Simulation summary

When V2CP (P4/mmm, tetragonal) is calculated with DFT (PBE), the density is 5.222 g/cm³, the average nearest-neighbor distance is 2.254 Å, the lattice parameter along the a axis is 3.197 Å, the lattice parameter c is 4.508 Å and the mean bond length between the P site and its 6 nearest neighbours is 2.258 Å. Measurements on V2CP (P63/mmc) find a density of 5.38 g/cm³ (theoretical density from lattice parameters).